{"compound": "PdCl2", "system": "neutral point defect v_Cl in a sheet, supercell size: 36 atoms", "method": "r2SCAN", "ionization energy [eV]": 6.2}
{"compound": "LiSn3BiTe5", "space_group": "#160", "system": "(11-20)-oriented surface, thickness t = 6.6 Å", "method": "N12", "ionization energy [eV]": 4.4}
{"compound": "Zn2SnSiAs4", "space_group": "#121", "system": "(100)-oriented surface, thickness t = 8.5 Å", "method": "r2SCAN", "ionization energy [eV]": 5.1}
{"compound": "CsBH4", "space_group": "#216", "system": "(001)-oriented surface, thickness t = 7.2 Å", "method": "LDA", "ionization energy [eV]": 6.5}
{"compound": "TiMn2S6", "space_group": "#12", "system": "sheet, 1 ML", "method": "r2SCAN", "ionization energy [eV]": 5.9}
{"compound": "CdO", "system": "(101) film, about 10 Å thick, with Mg for the outermost Cd", "method": "HLE17", "ionization energy [eV]": 6.7}
{"compound": "CsICl6", "space_group": "R-3m", "system": "(11-20) surface, 15.0 Å film", "method": "r2SCAN", "ionization energy [eV]": 7.5}
{"compound": "LiCdBO3", "space_group": "#2", "system": "(001)-oriented surface, thickness t = 16.5 Å", "method": "HISS+SOC", "ionization energy [eV]": 7.5}
{"compound": "K2PbSSe", "space_group": "P21/m", "system": "(010) surface, 4.3 Å film", "method": "MVS", "ionization energy [eV]": 4.3}
{"compound": "orthorhombic LiInS2", "system": "(100)-oriented surface, thickness t = 6.9 Å", "method": "MVS", "ionization energy [eV]": 6.4}
{"compound": "K2CdSiTe4", "system": "(100) film, ~13 Å thick, indexed on the ordered crystal's axes, outermost Te replaced by S", "method": "PBEsol", "ionization energy [eV]": 5.1}
{"compound": "PbCd4Te5", "space_group": "#44", "system": "(100)-oriented surface, thickness t = 4.6 Å", "method": "vdW-DF3-opt2", "ionization energy [eV]": 5.6}
{"compound": "Sr2Ag2ZrS5", "space_group": "#12", "system": "(010)-oriented surface, thickness t = 3.9 Å", "method": "optB88-vdW", "ionization energy [eV]": 6.1}
{"compound": "Cs4ZnAs2", "space_group": "#166", "system": "(11-20)-oriented surface, thickness t = 6.2 Å", "method": "HISS+SOC", "ionization energy [eV]": 2.0}
{"compound": "KNaMoO2F4", "space_group": "#129", "system": "(100)-oriented surface, thickness t = 9.0 Å", "method": "HISS", "ionization energy [eV]": 8.8}
{"compound": "RbAuCdS2", "space_group": "Pcca", "system": "(001) surface, 13.9 Å film", "method": "r2SCAN", "ionization energy [eV]": 3.5}
{"compound": "AlB2N3", "space_group": "#193", "system": "sheet, 1 ML", "method": "r2SCAN+rVV10", "ionization energy [eV]": 5.7}
{"compound": "Cu2FeAlO4", "space_group": "#164", "system": "(10-10)-oriented surface, thickness t = 7.3 Å", "method": "r2SCAN+rVV10", "ionization energy [eV]": 4.9}
{"compound": "HfSn2S4Se2", "space_group": "#12", "system": "sheet, 3-layer", "method": "HSE06+D3(BJ)", "ionization energy [eV]": 6.6}
{"compound": "Hf2ZrS2Se4", "space_group": "#12", "system": "sheet, 1 ML", "method": "rVV10", "ionization energy [eV]": 5.9}
{"compound": "SrGe2As2", "system": "sheet", "method": "revTPSS", "ionization energy [eV]": 4.4}
{"compound": "Bi2Se2Te", "space_group": "#71", "system": "(100)-oriented surface, thickness t = 8.5 Å", "method": "HSE06", "ionization energy [eV]": 5.6}
{"compound": "Ag2CdSiS2Se2", "space_group": "Fmm2", "system": "(110) surface, 8.5 Å film", "method": "PBEsol+D3", "ionization energy [eV]": 5.5}
{"compound": "Be2Pr2GeO7", "space_group": "P-421m", "system": "(100) surface, 3.8 Å film", "method": "PBEsol+U+SOC", "remark": "not the ground state", "ionization energy [eV]": 5.6}
{"compound": "LuBiO4", "space_group": "#13", "system": "(001)-oriented surface, thickness t = 5.4 Å", "method": "vdW-DF2", "ionization energy [eV]": 7.5}
{"compound": "LaH2Cl", "space_group": "R-3m", "system": "sheet, 1 layer", "method": "HISS", "ionization energy [eV]": 7.0}
{"compound": "MgZnS2", "space_group": "#26", "system": "(010)-oriented surface, thickness t = 6.8 Å", "method": "HSE06", "ionization energy [eV]": 6.9}
{"compound": "Cs2SnBrI3", "space_group": "#71", "system": "(100)-oriented surface, thickness t = 14.4 Å", "method": "HSE06", "ionization energy [eV]": 4.9}
{"compound": "HfTiPt2Se8", "system": "sheet", "method": "LDA", "ionization energy [eV]": 5.5}
{"compound": "GaAlAsSb", "space_group": "Pmm2", "system": "(010) surface, 10.5 Å film", "method": "mTASK", "ionization energy [eV]": 4.8}
{"compound": "MgHfAs2", "system": "(11-20) film, ~8 Å thick, indexed on the ordered crystal's axes", "method": "TASK", "ionization energy [eV]": 4.3}
{"compound": "Ba2BiSbO6", "space_group": "#12", "system": "(010)-oriented surface, thickness t = 9.0 Å", "method": "BEEF-vdW", "ionization energy [eV]": 5.1}